formula	symmetry	method	remark	energy difference ΔE with respect to the wurtzite phase [meV atom⁻¹]
zinc-blende BeS	F-43m	MACE-MPA-0+D3(BJ) (machine-learned potential)	-	-17.96
gallium nitride	P42/mnm	PBEsol+D3(BJ)	doubtful: it includes the strain energy of another functional's geometry	66.75
rock-salt lanthanum nitride	-	PET-MAD-S 1.6 (machine-learned potential)	doubtful	-76.99
NiAs-type MgSe	P63/mmc	LDA	doubtful: it includes the strain energy of another functional's geometry	-40.03
aluminum nitride	P63/mmc	RPA@r2SCAN	-	332.0
BeTe	F-43m	HSE06	doubtful: it includes the strain energy of another functional's geometry	-6.18